DFT results

According to r2SCAN on r2SCAN+rVV10 geometries, the reaction Si-O + H2O → Si-OH + H-O of one molecule with one Si-O bond in amorphous fluorinated silicon oxide (SiOF) with 7 at.% fluorine (simulation cell Si36F8O68) (3-bond average, typical sites) (remark: the same calculation in r2SCAN+rVV10 missed its lab check on reaction energies; the glass is a bond-switching model) has an E(product) − E(empty glass) − E(free molecule) of 0.50 eV. According to HSE06-D3(BJ)//r2SCAN+rVV10, the reaction Zr(NMe2)4 → ZrC8H24N4(H)* (in which the surface's O-H bond parts, with what it took from the surface in brackets; Zr(NMe2)4 = tetrakis(dimethylamido)zirconium) on amorphous HfO2 with 6.7×10¹⁴ OH/cm² (1.19 nm² supercell) (remark: not checked against measurements; one patch of a glass that a learned potential made) has a ΔE_r for forming the adsorbed products from the non-interacting reactants of -3.02 eV. At the rev-vdW-DF2 level, the reaction MoO(EtCp)* → MoO* + (EtCp)* on Mo(110) (remark: this method puts whole depositions too far uphill) shows a reaction energy for separately adsorbed reactants and products of 0.44 eV. At the optB88-vdW//r2SCAN+rVV10 level, the reaction Ru(tmm)(CO)3 → Ru(tmm)(CO)2* + CO* (Ru(tmm)(CO)3 = tricarbonyl(trimethylenemethane)ruthenium) at a full inhibitor layer of benzenethiol (bound by PhSH → C6H5* + S* + ½ H2; 1.9 per nm²) on clean Ru(0001) surface (1.57 nm² supercell) (remark: not checked against measurements; the inhibitors move aside, over an unknown barrier) shows a ΔE_r for forming the adsorbed products from the non-interacting reactants of -1.41 eV. According to RPBE//rev-vdW-DF2, the reaction BH* → B* + H* on Ir(211) (remark: not checked against measurements) has a reaction energy for separately adsorbed reactants and products of -0.40 eV. At the optB88-vdW//rev-vdW-DF2 level, the reaction Ru(acac)2(CO)2* → Ru(CH3C(O)CC(CH3)O)(acac)(CO)2* + H* on Ru/Si-terminated CsCl-type RuSi(110) (acac: acetylacetonate) (remark: this method puts whole depositions too far uphill) shows a reaction energy for separately adsorbed reactants and products of -0.71 eV. According to rev-vdW-DF2, the reaction cyclo[CH(SiCl3)CHCHCHCH]* → (Cp)* + SiCl3* on Si-terminated TaSi2(10-12) (remark: not checked against measurements) has a reaction energy for separately adsorbed reactants and products of -0.25 eV. According to rev-vdW-DF2//r2SCAN+rVV10, the reaction N-H* + MoCl5 → N-MoCl4* + HCl at a full inhibitor layer of benzotriazole (bound by benzotriazole + NH2* → C6H4N3* + NH3; 3.4 per nm²), less one molecule per cell, on amorphous Si3N4 with surface densities of 4.3 NH2 and 4.3 NH per nm² (1.16 nm² supercell) (remark: not checked against measurements; its edge-sharing tetrahedra may be unusually reactive; one patch of a glass that a learned potential made; the slab has a lower form) has an energy of the separated products relative to the separated reactants of -0.01 eV. According to ωB97M-V//r2SCAN+rVV10, the reaction Si-H* + SiMe3(NMe2) → Si-SiMe3* + HNMe2 (SiMe3(NMe2) = (dimethylamino)trimethylsilane) on Si(100)-(2×1), with one OH and one H on each dimer, and every OH on the same side of the row (1.18 nm² cell) (remark: not checked against measurements) has a ΔE_r for forming the adsorbed products from the non-interacting reactants of -0.21 eV, an energy of the separated products relative to the separated reactants of 0.11 eV and a reaction energy for desorption of the gaseous product of 0.32 eV. At the r2SCAN+rVV10//rev-vdW-DF2 level, the dissociation of Al(N(CH3)2)(CH3)2* into Al(CH3)2* and N(CH3)2* on Al-terminated Al3Ta(110) (remark: this method puts whole depositions too far uphill) shows a reaction energy for separately adsorbed reactants and products of 0.53 eV. At the rev-vdW-DF2 level, the reaction C2H6* → 2 CH3* on N/Ti-terminated TiN(100) (remark: not checked against measurements) shows a reaction energy for separately adsorbed reactants and products of 0.81 eV. At the rev-vdW-DF2//r2SCAN+rVV10 level, the reaction SiH2Cl* + H* → SiH2* + HCl(g) (elimination from an adsorbed fragment; the group's Cl leaves with the other site's H) at two bonded surface atoms (Ge-SiH2Cl and Ge-H) on otherwise H-saturated Si(110) (1.25 nm² surface cell) (remark: not checked against measurements) shows an E_rxn to the isolated products, best site sampled of 2.26 eV. According to RPBE//rev-vdW-DF2, the reaction SiBr4* → SiBr3* + Br* on Si-terminated HfSi(210) (axes b < c < a) (remark: not checked against measurements) has a reaction energy for separately adsorbed reactants and products of -2.12 eV. According to optB88-vdW//rev-vdW-DF2, the elementary step MoCl2(ads) + H(ads) → MoCl(ads) + HCl(ads) on the Si-terminated (110) surface of Mo3Si (remark: this method puts whole depositions too far uphill) has a reaction energy for separately adsorbed reactants and products of 1.04 eV. According to RPBE//rev-vdW-DF2, the reaction SiH3N(CH3)2* → N(CH3)2* + SiH3* on Si/Ti-terminated C54-TiSi2(131) (axes a < b < c) (remark: not checked against measurements) has a reaction energy for separately adsorbed reactants and products of -0.73 eV. At the r2SCAN+rVV10//rev-vdW-DF2 level, SiCl2SiCl3* → SiCl3* + SiCl2* on the Si-terminated (10-11) surface of hexagonal MoSi2 (remark: not checked against measurements) shows a reaction energy for separately adsorbed reactants and products of -0.83 eV.